First-principles data

crystal; symmetry; theory; remark; result
Ba2SrWO6; P2_1/c, #14; HSE06; -; "computed min. direct gap 4.47 eV; computed band gap with SOC 4.37 eV; computed minimum direct band gap with spin-orbit coupling 4.46 eV"
NiMn(PO4)2; R3, #146; r2SCAN+U; -; computed min. direct gap 1.33 eV
RbAmS2; R-3m; HSE06; -; computed min. direct gap 2.10 eV
Cs2K2Cd3O5; P-1, #2; r²SCAN; -; computed min. direct gap 1.75 eV
CsLiRuCl6; P312, #149; HSE06; -; computed min. direct gap 1.82 eV
C4H2F2N2O3; P2_12_12_1, #19; HSE06; -; "computed min. direct gap 5.04 eV; computed band gap with SOC 5.02 eV"
CsKHgF6; P3m1, #156; HSE06; -; "computed min. direct gap 2.57 eV; computed band gap with SOC 2.46 eV"
Ba2CaSbO6; R-3; HSE06; -; computed min. direct gap 0.44 eV
Rb2CrF6; Fm-3m; HSE06; -; computed min. direct gap 3.38 eV
CsTmS2; P6_3/mmc, #194; HSE06; 4f levels left out; computed min. direct gap 3.85 eV
ZnSnP4O12; C2/c, #15; HSE06; -; "computed min. direct gap 5.36 eV; computed band gap with SOC 5.21 eV; computed minimum direct band gap with spin-orbit coupling 5.29 eV"
Rb2MoIBr5; I4mm, #107; HSE06; -; computed min. direct gap 1.15 eV
La2MnN4; Pnma, #62; HSE06; -; computed min. direct gap 0.40 eV
Pb2OBrF; Cmme; HSE06; -; "computed min. direct gap 3.56 eV; computed band gap with SOC 3.02 eV; computed minimum direct band gap with spin-orbit coupling 3.38 eV"
KPbAcO3; P2_1/m, #11; HSE06; -; "computed min. direct gap 3.29 eV; computed band gap with SOC 2.96 eV; computed minimum direct band gap with spin-orbit coupling 3.16 eV"
NaAmBO3; C2/m; HSE06; -; computed min. direct gap 0.90 eV
Ba2BiGa11O20; Cm, #8; HSE06; -; "computed min. direct gap 4.96 eV; computed band gap with SOC 4.61 eV; computed minimum direct band gap with spin-orbit coupling 4.61 eV"
Fr2SiSb2; Ibam, #72; r2SCAN+rVV10; -; "computed min. direct gap 1.15 eV; computed band gap with SOC 0.77 eV; computed minimum direct band gap with spin-orbit coupling 1.15 eV"
RbPbIrBr6; P-31c, #163; r2SCAN+rVV10; -; "computed min. direct gap 2.03 eV; computed band gap with SOC 1.75 eV"
ordered Cs0.5Li0.5Cl; P4/nmm, #129; HSE06; -; "computed min. direct gap 6.86 eV; computed band gap with SOC 6.64 eV"
RbMnCmWO6; P2_1, #4; r2SCAN+U; -; "computed min. direct gap 2.44 eV; computed band gap with SOC 2.26 eV"
CsBaLaCl6; P-31c, #163; HSE06; -; "computed min. direct gap 6.77 eV; computed band gap with SOC 6.69 eV"
GdGa3(BO3)4; R32, #155; r²SCAN; -; computed min. direct gap 4.33 eV
Rb2MnBr6; Fm-3m; HSE06; -; computed min. direct gap 1.14 eV
TlMgAlCl6; P312, #149; r2SCAN+rVV10; -; "computed min. direct gap 4.85 eV; computed band gap with SOC 4.32 eV"
C13H12N2O2; P-1; HSE06; -; "computed min. direct gap 3.58 eV; computed band gap with SOC 3.51 eV"
RaAg2GeSe4; I222, #23; HSE06; -; "computed min. direct gap 1.10 eV; computed band gap with SOC 1.10 eV; computed minimum direct band gap with spin-orbit coupling 1.10 eV"
RbYI4; C2/c, #15; r2SCAN+rVV10; -; "computed min. direct gap 3.44 eV; computed band gap with SOC 3.09 eV"
K2CdU2Se6; C2/m, #12; HSE06; -; computed min. direct gap 2.26 eV
KTlBeF6; P2_1/m, #11; r²SCAN; -; "computed min. direct gap 4.03 eV; computed band gap with SOC 3.95 eV"
(NO2)BiF6; Cmmm, #65; HSE06; -; "computed min. direct gap 5.15 eV; computed band gap with SOC 5.11 eV; computed minimum direct band gap with spin-orbit coupling 5.18 eV"
B2AsP; I-42d, #122; HSE06; -; "computed min. direct gap 2.05 eV; computed band gap with SOC 1.83 eV"